DFT results

CaB2O(OH)6·2H2O (P-1)
functional: r2SCAN+rVV10
average Bader volume of Ca: 11.8 Å3
average Bader volume of H: 1.7 Å3
average Bader volume of B: 1.2 Å3
average Bader volume of O: 15.4 Å3

N3Ti4 (I4/mmm)
functional: r2SCAN
average Bader volume of Ti: 10.2 Å3
average Bader volume of N: 11.5 Å3

BaLaLiS3 (Pnma)
functional: r2SCAN+rVV10
average Bader volume of Li: 3.3 Å3
average Bader volume of Ba: 26.1 Å3
average Bader volume of La: 21.2 Å3
average Bader volume of S: 31.1 Å3

La2RhTe (P21/m)
functional: r2SCAN+rVV10
average Bader volume of La: 23.5 Å3
average Bader volume of Rh: 29.8 Å3
average Bader volume of Te: 40.3 Å3

AgGa8Zn2 (C2/m)
functional: r2SCAN
average Bader volume of Ag: 18.8 Å3
average Bader volume of Zn: 16.2 Å3
average Bader volume of Ga: 19.2 Å3

H6K2Ni (Fm-3m)
functional: r2SCAN
average Bader volume of K: 21.7 Å3
average Bader volume of Ni: 11.6 Å3
average Bader volume of H: 11.0 Å3

C14H14Mn2N2O16P2 (P-1)
functional: r2SCAN+rVV10
average Bader volume of N: 13.5 Å3
average Bader volume of H: 3.6 Å3
average Bader volume of Mn: 10.2 Å3
average Bader volume of C: 8.8 Å3
average Bader volume of P: 2.8 Å3
average Bader volume of O: 16.2 Å3

AlNiSi (R-3m)
functional: r2SCAN
average Bader volume of Ni: 19.4 Å3
average Bader volume of Al: 6.1 Å3
average Bader volume of Si: 15.8 Å3